[r2SCAN with independent particles and r2SCAN's gap, at 589 nm] CaLu2O4 (space group Pnma), gap: own, wavelength: 589, thickness: 500: n at 589 nm (for ħω < direct Eg) = 2.08, refractive-index anisotropy Δn at 589 nm (when below the direct energy gap) = 0.050
[r2SCAN with independent particles and HSE06's gap, at 589 nm] witherite (BaCO3), gap: HSE06, wavelength: 589, thickness: 500: n at 589 nm (for ħω < direct Eg) = 1.65, refractive-index anisotropy Δn at 589 nm (when below the direct energy gap) = 0.145
[r2SCAN with independent particles and r2SCANh's gap, at 589 nm] monoclinic Ca2FeOsO6 (space group No. 14), gap: own, wavelength: 589, thickness: 50: n at 589 nm (for ħω < direct Eg) = 3.01, refractive-index anisotropy Δn at 589 nm (when below the direct energy gap) = 0.056
[r2SCAN with independent particles and HSE06's gap, at 589 nm] monoclinic Sr3Ca2YAlSn5O18 (space group No. 11), gap: HSE06, wavelength: 589, thickness: 500: n at 589 nm (for ħω < direct Eg) = 1.95, refractive-index anisotropy Δn at 589 nm (when below the direct energy gap) = 0.062
[r2SCAN with independent particles and HSE06's gap, at 589 nm] monoclinic Cu4Mg2HfTiO8 (space group No. 5), gap: HSE06, wavelength: 589, thickness: 500: n at 589 nm (for ħω < direct Eg) = 2.41, refractive-index anisotropy Δn at 589 nm (when below the direct energy gap) = 0.149
[r2SCAN with independent particles and G0W0's gap, at 589 nm] trigonal Mg19BeSe20 (space group No. 156), gap: G0W0, wavelength: 589, thickness: 500: n at 589 nm (for ħω < direct Eg) = 2.39, refractive-index anisotropy Δn at 589 nm (when below the direct energy gap) = 0.016
[r2SCAN with independent particles and HSE06's gap, at 589 nm] orthorhombic LaTiO2N (space group No. 24), gap: HSE06, wavelength: 589, thickness: 500: n at 589 nm (for ħω < direct Eg) = 2.94, refractive-index anisotropy Δn at 589 nm (when below the direct energy gap) = 0.722
[r2SCAN with independent particles and HSE06's gap, at 589 nm] rhombohedral NaScTi2O6 (space group No. 148), gap: HSE06, wavelength: 589, thickness: 500: n at 589 nm (for ħω < direct Eg) = 1.98, refractive-index anisotropy Δn at 589 nm (when below the direct energy gap) = 0.332
[r2SCAN with independent particles and HSE06's gap, at 589 nm] orthorhombic NaB3Se5 (space group No. 33), gap: HSE06, wavelength: 589, thickness: 500: n at 589 nm (for ħω < direct Eg) = 2.40, refractive-index anisotropy Δn at 589 nm (when below the direct energy gap) = 0.249
[r2SCAN with independent particles and HSE06's gap, at 589 nm] monoclinic ordered Sr0.5Ca0.5O2 (space group No. 12), gap: HSE06, wavelength: 589, thickness: 500: n at 589 nm (for ħω < direct Eg) = 1.79, refractive-index anisotropy Δn at 589 nm (when below the direct energy gap) = 0.185
[r2SCAN with independent particles and HSE06's gap, at 589 nm] 3C-SiC, gap: HSE06, wavelength: 589, thickness: 500: n at 589 nm (for ħω < direct Eg) = 2.53, refractive-index anisotropy Δn at 589 nm (when below the direct energy gap) = 0.000
[r2SCAN+rVV10 with independent particles and G0W0's gap, at 589 nm] KB3S5 (space group P1), gap: G0W0, wavelength: 589, thickness: 500: n at 589 nm (for ħω < direct Eg) = 2.09, refractive-index anisotropy Δn at 589 nm (when below the direct energy gap) = 0.314
[r2SCAN with independent particles and PBE0's gap, at 589 nm] triclinic Sr2Br3F13 (space group No. 2), gap: own, wavelength: 589, thickness: 500: n at 589 nm (for ħω < direct Eg) = 1.51, refractive-index anisotropy Δn at 589 nm (when below the direct energy gap) = 0.270